Calculated properties

When a Ga atom (bonded to 5 O; 3.47 Å from the defect) at interstitial H (charge +1; as a hydroxyl; nearest metals Ga at 2.5 Å, Zn at 2.7 Å, Zn at 2.7 Å, In at 2.8 Å and Zn at 2.8 Å) in amorphous InGaZnO4 (cooled at 3 K/ps) is calculated with LAK on r2SCAN geometries (remark: such values missed their lab check; a learned potential made the glass), the C_Q (e²qQ/h) of ⁷¹Ga is 4.6 MHz.